Computed values

Formula; Symmetry; Case; Method; Remark; Result; experimental value
GaAl2BaSi; No. 107; -; r2SCAN meta-GGA; -; "density 4.370 g/cm³; mean distance to the nearest neighbour 2.788 Å; lattice constant a 4.454 Å; lattice constant c 11.07 Å; mean distance from Ga to its 4 nearest neighbours 2.632 Å; mean distance from Al to its 4 nearest neighbours 2.628 Å"; -
Na2ScSbSe4; P2/m; -; HSE06 hybrid DFT; -; computed band gap 1.81 eV; -
B3 AlP; -; uniaxial strain ∥ [111]: +3.6%; DFT-LDA; -; static permittivity 10.7; unstrained AlP (F-43m): static permittivity 9.8 (300 K)
Mn2CoSn; F-43m; +2% biaxial strain in the (111) plane, other dimensions held; DFT (PBEsol); doubtful; computed band gap 0.00 eV; -